Simulation summary

BLYP run on CsBrF2 (P63/mmc), on the lattice of CsIF2 finished: B0 = 9 GPa
DFT-r2SCAN run on Pt2PdCo3 (P3m1) finished: B0 = 213 GPa
PET-OMat-S (machine-learned potential) run on TiAu3 (Pmmn) finished: B0 = 145 GPa
rev-vdW-DF2 run on Sc2S2Se (R3m) finished: B0 = 39 GPa